Calculated properties

PET-OMat-S (machine-learned potential) run on Zn2MgS2Te (space group P3m1) (remark: without LO-TO splitting) finished: highest optical phonon frequency at Γ = 327 cm-1
PBEsol run on zinc-blende GaN, [111] axis strained uniaxially by +0.75% finished: lowest zone-center optical phonon frequency (negative if imaginary) = 529.0 cm-1, mean phonon thermal conductivity κ_ph at a temperature of 300 K = 201.0 W/mK, lattice thermal conductivity κ_⊥ (normal to c) at room temperature = 202.9 W/mK, c-axis lattice thermal conductivity at room temperature = 197.3 W/mK, directionally averaged lattice thermal conductivity at room temperature without isotope scattering = 280.7 W/mK [experiment: GaN (P63mc): thermal conductivity 2 W/(cm K) (single crystal, 1e+18 carriers per cm³, in the basal plane, 298 K, n-type, laser flash), thermal conductivity 2 W/(cm K) (single crystal, 1e+18 carriers per cm³, along c, 298 K, n-type, laser flash); unstrained GaN (phase not stated): thermal conductivity 2.1 W/(cm K), or 210 W/(m K) (298 K, high-quality single crystal)]
rSCAN run on P2Se (space group P2_1/m), (001) biaxial strain, ε = +1.5% finished: computed minimum vertical band gap = 0.422 eV
B1WC run on thortveitite (Sc2Si2O7) (space group C2/m), +0.5% uniaxial strain along [001] finished: computed minimum vertical band gap = 6.298 eV
HSE12s run on TiSiO4 (space group I-4) finished: computed bandgap = 6.28 eV
PBEsol run on YLiTe2 (space group R-3m) finished: C13 = 21.36 GPa, C33 = 57.44 GPa, C44 = 19.89 GPa, Hill-averaged Poisson ratio = 0.247, speed of sound (longitudinal, polycrystalline) = 3.547 km/s, transverse elastic wave velocity in the polycrystal = 2.055 km/s
PBEsol run on Ni2ScYMg (space group I-4m2) finished: K_0 = 84 GPa
r2SCAN+D3(BJ) run on PdMoV2 (space group P4/nmm) finished: average volume per atom = 14.0 Å^3/atom
HSE06 run on Sn2Ti3Zr3Si (space group P-62m) finished: ΔE_f = -0.71 eV per atom
HSE12s run on GaZnAu2La (space group I-4m2) finished: density of electronic states g(E) within roughly 0.2 eV on either side of the Fermi level = 0.558 states/eV per atom
r2SCAN+rVV10 run on InLuYF7 (space group Amm2) finished: average volume per atom = 16.5 Å^3/atom
Stillinger-Weber (force field) run on HgCd4Te5 (space group R3m) finished: average volume per atom = 33.9 Å^3/atom